* monoclinic MoSSe in #8, freestanding sheet, 5 monolayers: PBE+D3(BJ) mean nearest-neighbour (NN) spacing 2.440 Å, vertical distance between the top and bottom atoms 28.39 Å, mean layer spacing 6.250 Å
* trigonal MoGeC2 in #156, (11-20) face, 8.0 Å slab: GGA-PBEsol work function Φ 4.56 eV
* rock-salt zirconium nitride in #225: optB88-vdW density of states N(E) averaged over approximately E_F ± 0.2 eV 0.341 states/eV per atom, ⟨v_F⟩ 9.999 10⁵ m/s
* beta-gallium(II) sulfide, freestanding sheet, 2 monolayers: PBE+D3(BJ) cleavage energy 0.30 J/m2
* monoclinic ordered In0.5Ga0.5P in #6, carbon on the phosphorus site (C_{P}) (site 4 of 6), substituted fraction x = 1/12: SCAN calculated maximum gap around the Fermi energy 1.174 eV, calculated energy gap between occupied and unoccupied states 0.000 eV [experimental value: undoped In0.5Ga0.5P (alloy, F-43m): band gap = 1.9 eV (298 K, direct, random alloy (disordered Ga/In))]
* trigonal FeMg2SrH8 in #164, (10-10) face, 3.9 Å slab: HSE (remark: doubtful) calculated electronic band gap 3.76 eV
* tetragonal Pb3S2Se in #139, (110) face, 11.9 Å slab: LAK calculated minimum vertical band gap 1.663 eV
* rhombohedral ordered NiSe0.5Te0.5 in #160, freestanding sheet, 2 monolayers: optB88-vdW density of states N(E) averaged over approximately E_F ± 0.2 eV 0.821 states/eV per atom
* V in Im-3m, (110) surface, 12.6 Å film: r²SCAN (remark: doubtful: it includes the strain energy of another functional's geometry) surface energy per unit area 2.66 J/m2 [experimental value: V (bcc, Im-3m): mean surface energy = 2.5 J/m²]
* monoclinic Cd3SSeTe in #8: Stillinger-Weber (force field) Hill-averaged shear modulus G_H 28.69 GPa, VRH-averaged elastic modulus E 72.51 GPa
* rhombohedral Hg2MgLi4Ge in #160, silver on the mercury site (Ag_{Hg}) (8-fold site), substituted fraction x = 1/8: SevenNet-l3i5 (machine-learned potential) substitution energy E_sub 0.15 eV
* Hf3SeS5, freestanding sheet: GGA-PBE CBM depth below vacuum 5.05 eV
* tetragonal ordered Sc0.5Al0.5N in #141, (001) face, 8.4 Å slab: RPBE IP 3.63 eV
* monoclinic ordered Mg0.25Cd0.75Se0.5S0.5 in #6: GGA-PBEsol a-axis lattice constant 6.814 Å, b 4.183 Å, unit-cell parameter c 7.228 Å, density 4.704 g cm⁻³, mean nearest-neighbour (NN) spacing 2.527 Å, mean S–neighbor distance (4 nearest neighbors) 2.516 Å
* GaAs, (110) film, about 8 Å thick, with Sb for the outermost As: GGA-PBEsol CBM depth below vacuum 3.98 eV
* tetragonal In2Ba3O6 in #139, (101) face, 12.4 Å slab: vdW-DF2 IP 4.51 eV